LaNiBi (F-43m), +1.2% shear strain between [001] and [110]
functional: DFT (LDA)
E(ε) − E(0): 0.316 meV atom⁻¹
shear stress τ: 0.353 GPa